Calculated properties

According to LAK on r2SCAN geometries, an O atom (bonded to 1 Ga and 2 Zn; 2.64 Å from the defect) at an O vacancy (charge +2; the missing O was bonded to 1 In, 1 Ga and 2 Zn; nearest metals Ga at 2.4 Å, In at 2.5 Å, Zn at 2.5 Å, Zn at 2.8 Å and Ga at 3.2 Å) in a-InGaZnO₄ (low density, 5.53 g/cc) (remark: such values missed their lab check; a learned potential made the glass) has a ¹⁷O quadrupole coupling constant (C_Q) of 4.83 MHz.